Calculated properties

r2SCAN+rVV10 run on C10H8O4 (space group P-1) finished: nearest neighbours (H–O) = 0.98 Å, nearest neighbours (C–H) = 1.08 Å, nearest neighbours (C–O) = 1.21 Å, nearest neighbours (C–C) = 1.39 Å